| Formula | Symmetry | Case | Theory | Result | experimental value |
|---|---|---|---|---|---|
| ScTiO(0 0 1) slab | P4/nmm | - | RPBE | adsorption energy of H by RPBE -0.02 eV | - |
| PaNb7B8O32 | I-42m | - | r²SCANh | calculated band gap 3.99 eV | - |
| CuAl3O6 | Pna21 | - | HSE06 | calculated band gap 2.32 eV | - |
| LiCaAs | Pnma | - | r²SCAN+rVV10 | bulk modulus 47 GPa | - |
| B-Ta2O5 | C2/c | - | r2SCAN | density 8.75 g/cm³; energy above competing phases -112 meV/atom; cohesive energy 7.35 eV/atom | Ta2O5 (phase not stated): density = 8.2 g/cm³ (given as specific gravity); Ta2O5 (rhombic): cohesive energy = 7.1745 eV per atom (0 K) |
| LiMnO4 (lithium permanganate) | Cmcm | - | r²SCAN+rVV10 | shear modulus 27 GPa; Young's modulus 65 GPa | - |
| alpha-chromium phosphate | - | - | r2SCAN | largest atomic moment 2.42 μB; magnetisation 0.00 T; lead of parallel spins over the best other order -11 meV per magnetic atom | CrPO4 (β, CrVO4 type, Cmcm): ordered moment = 2.5 μB (for Cr, neutron diffraction) |
| Ni5Si4(0 0 1) slab | P21/m | spin-paired calculation | r2SCAN | work function 4.73 eV | - |
| Ba3PtZrSe3S3 | Cc | - | r2SCAN | bulk modulus 42 GPa | - |
| Ta5W2C5 | I4/mmm | - | r2SCAN | net moment 0.00 μB per atom | - |
| Hg2CdTe2Se | Cmc21 | - | r²SCAN+rVV10 | bulk modulus 46 GPa | - |
| TiSi (titanium monosilicide) | P21 | - | r2SCAN | net moment 0.00 μB per atom | - |